DFT results

[LDA] perovskite SrTiO3 with 2 Al for Ti and 1 O vacancy in 8 formula units, lowest arrangement found, stress-free, space group Amm2, pseudocubic axes a ≤ b ≤ c (remark: the same calculation in PBEsol on the r2SCAN+rVV10 structure missed its lab check): ε∞ along a = 5.54, bb component of the electronic dielectric tensor = 5.54, optical permittivity ε∞ along c = 5.63
[transition-state theory on optB88-vdW//r2SCAN+rVV10] bare Ru(0001), (1-ethyl-1,4-cyclohexadiene)(ethylbenzene)ruthenium adsorbed, 1.01 nm² cell, gas at 10 Pa (remark: not checked against measurements; crowded by its periodic images; the adsorbed molecule has a nearly broken bond): lg θeq for molecular adsorption at 250 °C, with no reactions considered = 0.0
[B2GP-PLYP-D3(BJ)//ωB97X-D3(BJ)] gas-phase ion-pair formation e⁻ + iPr-fmd → (CH3)2CHNCH⁻ + NiPr⁺ (rearranged) + e⁻, parent molecule: the neutral radical of the N,N'-diisopropylformamidinato ligand (remark: not checked against measurements): thermochemical threshold at 0 K = 9.36 eV
[rev-vdW-DF2//r2SCAN+rVV10] amorphous SiO2 with 4.1 OH per nm², reaction O-H* + RuO4 → O-RuO3(OH)* at a full inhibitor layer of butyltrihydroxysilane (bound by Si(nBu)(OH)3 + H* → SiC4H11O2* + H2O; 2.8 per nm²), 1.45 nm² cell (remark: not checked against measurements; one patch of a glass that a learned potential made; the slab has a lower form): ΔE‡ relative to the separated reactants = 1.19 eV, barrier height measured from the adsorbed state = 1.52 eV, shift of the transition-state energy by the inhibitor, inhibited less uninhibited surface, each at its best site = 0.48 eV, reaction energy with the products still adsorbed, referenced to the separated reactants = 1.03 eV
[RPBE//rev-vdW-DF2] elementary step CO2* → CO* + O* on the Si-terminated (011) surface of PtSi (axes b < a < c): transition-state energy relative to the adsorbed reactant = 0.31 eV, Ea,app (from the gas-phase reactant) = 0.31 eV
[RPBE + dilute-defect thermodynamics] HfAl (Cmcm, #63), Hf interstitial, one host Al atom pushed out of its lattice position (remark: not checked against measurements; may depend on the cell's size): effective defect formation energy in the stoichiometric compound at low temperature = 3.78 eV
[r2SCAN+rVV10] hydroxylated monoclinic HfO2(001), with 7.6 bridging OH per nm², after adsorbing 1.9 HCl per nm², 1.05 nm² cell: mean Bader charge before modification of surface Hf bonded to 1 Cl of the added atoms = 2.69 e, Q_Bader (mean, after modification) of surface Hf bonded to 1 added Cl = 2.72 e, ⟨d(Hf–O)⟩ of the intact back bonds before modification for surface Hf bonded to 1 of the added Cl atoms = 2.093 Å, average length of the unbroken Hf–O back bonds after surface modification, for surface Hf atoms with 1 added Cl attached = 2.128 Å
[r2SCAN] wurtzite Al0.67Sc0.33N alloyed with Ga at 8.33% of the cation sites, (0001) film, -3% biaxial strain, one Al28Sc16Ga4N48 SQS (remark: not checked against measurements): longitudinal acoustic velocity along c (open circuit) = 9.23 km s⁻¹
[r2SCAN+rVV10] Hf0.5Zr0.5O2 + 6.25 at.% Ge (cation basis), orthorhombic Pbca, antipolar, epitaxially strained to the (111) plane of the polar phase at +1% biaxial strain, in its own lowest-energy orientation, single Hf15Zr15Ge2O64 SQS: mean net Bader charge of Ge = 2.47 e, mean net Bader charge of Hf = 2.73 e, mean net Bader charge of Zr = 2.69 e, mean net Bader charge of O = -1.35 e
[HSE06 on r2SCAN geometries] amorphous In-Ga-Zn oxide (In:Ga:Zn = 1:1:2), H atom (neighbours Zn at 1.69 Å (which has 3 O), In at 1.90 Å (4 O); nearest O at 2.60 and 2.60 Å) at interstitial H (charge -1; as H on metal; nearest metals Zn at 1.7 Å, In at 1.9 Å, Ga at 2.9 Å, Zn at 3.4 Å and Zn at 3.5 Å) (remark: such values missed their lab check, which had only other elements; a learned potential made the glass; usually not the lowest form at this charge; the sign means little, as η is near 1): C_Q(²H) = 0.041 MHz, quadrupole asymmetry parameter η = 0.90
[RPBE-D3//r2SCAN+rVV10] 3-hexyne adsorbed on Si(100)-(2×1), with one Cl on each dimer atom, coverage 0.85 per nm², reacted: C6H10Cl (with Cl from the surface, on Si) (remark: not checked against measurements; other products may be lower): reaction energy for chemisorption from the gas, with reaction at the surface (negative = exothermic) = -0.18 eV
[HSE06 ΔSCF on HSE06+D3(BJ) geometries] 1L MoS2 covered by amorphous Al2O3, S atom (bonded to 1 O at 1.53 Å and 3 Mo at 2.37 to 2.39 Å; 1.5 Å from the defect's centre; 1.3 Å into the monolayer MoS2 from the interface) at an O dangling bond (backed by one Al) (charge +1; 0.2 Å into the amorphous Al2O3 from the interface) in a stack (remark: atoms' shifts narrowly missed their lab check; one small model of the interface; atoms move off their sites): change in the same atom's S 2p binding energy on introducing the defect = 2.88 eV
[rev-vdW-DF2//r2SCAN+rVV10] AlN (0001) face covered with adsorbed hydrogen, reaction GeH4(g) + H* → GeH3* + H2(g) (exchange with a surface group; the molecule's H atom bonds to the surface group's H atom, and the rest of the molecule stays on the surface) at a surface Al atom, three-quarters of the surface atoms H-terminated, A = 1.00 nm² per cell (remark: not checked against measurements): ΔE‡ (from the adsorbed state) = 0.94 eV, ΔETS with reactants at infinite separation as reference = 0.05 eV, reverse activation barrier measured from the adsorbed final state = 1.16 eV
[PBE0-D3(BJ)/SMD//B3LYP-D4 with 12 explicit outer waters] the aqueous equilibrium [CeF4(H2O)4]⁻ ⇌ [CeF4(OH)(H2O)]²⁻ + 2 H2O + H⁺ (remark: the same calculation in ωB97M-V/SMD missed its lab check; the method's mean absolute error on like measurements is 2.2 log units): ionisation constant pKa at 25 °C = 8.0
[B2GP-PLYP-D3(BJ)//ωB97X-D3(BJ)] electron-induced loss of a singly charged oxygen cation from gas-phase IrO2I leaving neutral IrOI and 2 free electrons (remark: not checked against measurements; includes a large, rough spin-orbit shift; a ground state's spin is unsure): thermochemical threshold at 0 K = 19.28 eV
[a collision-limit estimate on ωB97M(2)//PBE0-D3(BJ)] the gas-phase reaction InCl2(StBu) → InCl2 + StBu (remark: not checked against measurements): log10 of an upper bound on the high-pressure rate constant in s⁻¹ at 200 °C = -12.2, log10 of an upper bound on the high-pressure rate constant in s⁻¹ at 300 °C = -6.6, log10 of an upper bound on the high-pressure rate constant in s⁻¹ at 400 °C = -2.7